single Mo adatom on Cu(100) with Sb in a quarter of its top layer by transition-state theory on PBEsol (remark: not checked against measurements; the adatom is metastable, as it's lower once it enters or rearranges the surface; the added element's arrangement is assumed; the prefactor is assumed, and may be tenfold off; only a scale, as the barrier is under 3 kT) → single-path rate of place exchange between adatom and surface atom at 25 °C 6e+12 s⁻¹, single-path rate of place exchange between adatom and surface atom at 100 °C 7.5e+12 s⁻¹, single-path rate of place exchange between adatom and surface atom at 250 °C 1.1e+13 s⁻¹, single-path rate of place exchange between adatom and surface atom at 400 °C 1.4e+13 s⁻¹
one Mo adatom on Mo(110) with substitutional Ag at x = 0.25 in the first atomic layer by transition-state theory on RPBE with r2SCAN+rVV10's prefactor (remark: not checked against measurements; the added element's arrangement is assumed; the prefactor is assumed, and may be tenfold off) → single-path rate of place exchange between adatom and surface atom at 25 °C 2.2e-07 s⁻¹, single-path rate of place exchange between adatom and surface atom at 100 °C 0.0019 s⁻¹, single-path rate of place exchange between adatom and surface atom at 250 °C 56 s⁻¹, single-path rate of place exchange between adatom and surface atom at 400 °C 17000 s⁻¹
single Cu adatom on W(110) with Pt in a quarter of its top layer by transition-state theory on RPBE with r2SCAN+rVV10's prefactor (remark: not checked against measurements; the added element's arrangement is assumed; the prefactor is assumed, and may be tenfold off) → single-path rate of place exchange between adatom and surface atom at 25 °C 71000 s⁻¹, single-path rate of place exchange between adatom and surface atom at 100 °C 2.2e+06 s⁻¹, single-path rate of place exchange between adatom and surface atom at 250 °C 1.1e+08 s⁻¹, single-path rate of place exchange between adatom and surface atom at 400 °C 9.2e+08 s⁻¹